Computed values

Calculations on a Zn atom (bonded to 4 O; 2.82 Å from the defect) at an O vacancy (charge +2; the missing O was bonded to 1 In, 1 Ga and 1 Zn; nearest metals In at 2.6 Å, Zn at 2.7 Å, Zn at 2.8 Å, Ga at 2.9 Å and In at 3.1 Å) in amorphous InGaZnO4 (cooled at 270 K/ps) with HSE06 on r2SCAN geometries (remark: such values missed their lab check; a learned potential made the glass; includes a lasting rearrangement of the glass) yield a ⁶⁷Zn C_Q of 28.1 MHz.